Computed values

## OH-terminated amorphous HfO2 (6.7 OH nm⁻²), reaction [C4H9S]* + Y(MeCp)3 → MeCp* + [C4H9S]Y(MeCp)2 (Y(MeCp)3 = tris(methylcyclopentadienyl)yttrium) at a full inhibitor layer of butanethiol (bound by BuSH + OH* → C4H9S* + H2O; 3.3 per nm²), 1.19 nm² cell, gas at 10 Pa
transition-state theory on r²SCAN+rVV10 results
remark: not checked against measurements; crowded by its periodic images; from a constrained structure, not a true saddle; in the adsorbed product the ligand only bridges to the surface; one patch of a glass that a learned potential made; with estimated vibrations
common logarithm of the net per-site reaction rate in s⁻¹ at 150 °C, competition from other reactions ignored: -8.2
common logarithm of the net per-site reaction rate in s⁻¹ at 250 °C, competition from other reactions ignored: -6.7
common logarithm of the net per-site reaction rate in s⁻¹ at 350 °C, competition from other reactions ignored: -6.1